DFT results

* SiSn in P63mc, -1.5% biaxial strain in the (0001) plane, other dimensions held: DFT (r2SCAN) lowest optical phonon at the zone centre (negative if imaginary) 37.13 cm⁻¹
* w-indium(III) nitride: rev-vdW-DF2 lowest optical phonon at the zone centre (negative if imaginary) 79.63 cm⁻¹
* tetradymite-type Sb$_{2}$SeTe$_{2}$, strained +4.5% in shear between [1-100] and [0001]: PET-OMAD-S+D3(BJ) (machine-learned potential) lowest optical phonon at the zone centre (negative if imaginary) 45.69 cm⁻¹
* trigonal Cu$_{2}$HfP$_{2}$ in P-3m1, #164: hybrid DFT (HSE06) lowest optical phonon at the zone centre (negative if imaginary) 105.3 cm⁻¹